{"compound": "HfCuGe", "space_group": "#139", "method": "DFT-r2SCAN", "compression modulus [GPa]": 148}